Calculated properties

r²SCAN run on zinc-blende GaAs (F-43m), N on As's site next to O on As's site, charge +1 finished: Bader charge of Ga (one atom 1.8 Å from the defect's centre) = 0.88 e, Bader charge of Ga (mean over 2 atoms 2.9 Å from the defect's centre) = 0.90 e, Bader charge of Ga (mean over 2 atoms 3.0 Å from the defect's centre) = 0.86 e, Bader charge of As (mean over 2 atoms 3.1 Å from the defect's centre) = -0.67 e, Bader charge of As (one atom 3.5 Å from the defect's centre) = -0.66 e, Bader charge of Ga (one atom 3.9 Å from the defect's centre) = 0.91 e
ωB97M-V//ωB97X-D3(BJ) run on process SbS(g) + e⁻ → Sb(g) + S⁺(g) + 2e⁻ (remark: not checked against measurements) finished: thermochemical threshold energy at 0 K = 13.99 eV
r2SCAN+rVV10 run on amorphous SiO2 with 4.1 OH per nm², reaction W(CO)6 → W(CO)5* + CO, 1.45 nm² cell (remark: not checked against measurements; one patch of a glass that a learned potential made; the slab has a lower form) finished: reaction energy (from the separated reactants to the adsorbed products) = 0.30 eV, reaction energy (from the separated reactants to the separated products) = 0.41 eV, desorption energy of the gaseous product = 0.11 eV
r2SCAN-D4/SMD//B3LYP-D4 run on the aqueous cleavage of the Si-O bond of Si(OSiH3)3-OH (a cluster model of SiO2) by HF2⁻ with NH4⁺, 3 further explicit waters, etchant at 1 mol/L, its parts already together, an alternative to the lowest path found, associative path (remark: this method missed its lab check) finished: Gibbs energy barrier at 25 °C (largest rise from the reactants or any minimum reached first) = 53.2 kJ/mol